Calculated properties

According to LDA on r²SCAN+rVV10 geometries, a vacuum-separated Hf0.5Zr0.5O2 (001) slab containing 6 cation layers and constructed from the monoclinic structure (space group P21/c) (Hf and Zr in alternate planes, 2×1 cell, bare, doped with 1 Ta for Hf and 1 N for O per 53 Å² cell, dopants in the outermost cation layer at the face with the lower vacuum level before doping) (remark: the same calculation in r2SCAN+rVV10 missed its lab check) has a Ta segregation energy relative to the central layer of the film, negative for favorable segregation of -0.618 eV per Ta.